Calculated properties

When Be₃Ni₂V (P6/mmm, No. 191) is calculated with r²SCAN, the volume is 9.8 Å^3/atom.
We ran r²SCAN+rVV10 with independent particles and G0W0's gap, at long wavelengths on rhombohedral CsGeCl₃ (gap: G0W0, wavelength: 589, thickness: 500) and found that its static refractive index in the independent-particle approximation is 1.91 and its Δn(ω→0) in the IPA is 0.033.
When Os₅Hf₃Sc₄ (P4/mmm, No. 123) is calculated with a learned potential, quasi-harmonic to first order, on a structure that the potential relaxed and DFT didn't, the direction-averaged linear CTE at 300 K (MLIP) is 5.4 ppm/°C, the average linear CTE (300–1000 K, MLIP) is 5.7 ppm/°C, the Grüneisen parameter γ at 300 K (MLIP) is 0.97, the αV KT (300 K, ML potential) is 2.06 MPa/K, the linear thermal expansion coefficient along the a axis at 300 K from a machine-learning potential is 4.9 ppm/°C and the αb (300 K, MLIP) is 4.9 ppm/°C.
When Co₃Ba₃O₈ (P2₁/m, No. 11) is calculated with r²SCAN+U, the E_f is -2.00 eV atom⁻¹.
When Y3RuI3 (P21/m) is calculated with r²SCAN+rVV10, the crystallographic density Dx is 5.63 g/cc, the decomposition energy (negative if stable) is -9 meV per atom and the atomisation energy per atom is 4.58 eV atom⁻¹.
In experiments on NiMg2 (P6222), the density is 3.46 g/cm³ (NiMg2 type). We ran PBE on hexagonal NiMg₂ (P6₂22, No. 180) and found that its crystallographic density Dx is 3.46 g/cc, its decomposition energy (negative if stable) is -43 meV per atom, its atomisation energy per atom is 2.76 eV atom⁻¹ and its total DOS at the Fermi energy is 0.48 per eV per atom.
When Cr₂TlNaO₄ (C2/m, No. 12) is calculated with PBE, the volume is 12.4 Å^3/atom.
When AgCa₄PSe₂ (Cmmm, No. 65) is calculated with r²SCAN, the E_f is -1.53 eV atom⁻¹.
We ran r²SCAN+rVV10 on H₂SBr₂ (Imm2, No. 44) and found that its volume is 20.7 Å^3/atom.
We ran r²SCAN+rVV10 on Cu₂CsI₂Br (Cmcm, No. 63) and found that its volume is 33.4 Å^3/atom.
When RhBe2 (P-62m) is calculated with r²SCAN, the E_f is -0.30 eV atom⁻¹.
We ran HSE06 on Ta₂BeO₆ (P4₂/mnm, No. 136) and found that its theoretical bandgap is 4.13 eV.
When VBr₃ (P-1, No. 2) is calculated with r²SCANh, the r²SCANh bandgap Eg is 1.66 eV and the difference between the direct and fundamental band gaps (r2SCANh) is 0.00 eV.
Experimentally, Pr2O3 (P-3m1) has a formation enthalpy of -1833 kJ/mol (trigonal). We ran r²SCAN on hexagonal Pr₂O₃ and found that its E_f is -3.58 eV atom⁻¹.
When CuHg2InTe4 (I-42m) is calculated with r²SCAN, the net spin moment is 0.00 μB per atom.
When Mn₂OIBr (I4mm, No. 107) is calculated with r²SCAN, the maximum altermagnetic spin splitting is 1.55 eV, the mean altermagnetic band splitting is 0.587 eV and the altermagnetic (AM) stabilisation energy ΔE = min(E_non-AM) − min(EAM) is 0.1 meV per magnetic atom.
We ran r²SCAN+U on V3O4 (I41md) and found that its maximum on-site magnetic moment is 1.81 μ_B, its μ0M is 0.00 T and its min(E_non-FM) − EFM is -68.4 meV per magnetic atom.
We ran r²SCAN+rVV10 on Cu₂EuF₈ (I422, No. 97) and found that its crystallographic density Dx is 4.93 g/cc, its decomposition energy (negative if stable) is 100 meV per atom, its atomisation energy per atom is 4.11 eV atom⁻¹ and its total DOS at the Fermi energy is 0.69 per eV per atom.
We ran r²SCAN on Hf3As2 (Pnma) and found that its E_f is -1.02 eV atom⁻¹.
When HBO2 (cubic, P-43n) is measured, the density is 2.487 g/cm³ (single crystal). We ran r²SCAN on HBO₂ (Cc, No. 9) and found that its crystallographic density Dx is 2.65 g/cc and its atomisation energy per atom is 5.46 eV atom⁻¹.
When KCa2CuO2Cl3 (P4/nmm) is calculated with r²SCAN, the volume is 20.2 Å^3/atom.
When CuNaC₂ (P4/mmm, No. 123) is calculated with r²SCAN, the crystallographic density Dx is 2.69 g/cc, the decomposition energy (negative if stable) is 282 meV per atom and the atomisation energy per atom is 4.77 eV atom⁻¹.
We ran r²SCAN on V₂NaF₆ (C2/m, No. 12) and found that its volume is 12.8 Å^3/atom.
When Mn₃N₂ (P6₃/mmc, No. 194) is calculated with r²SCAN, the volume is 11.7 Å^3/atom.